Calculated properties

Within EAM (force field), the Fe-Pd-Ni compound Fe<sub>4</sub>Pd<sub>4</sub>Ni<sub>5</sub> (I4/m) (remark: without LO-TO splitting) is found to have a top optical phonon of 256 cm⁻¹.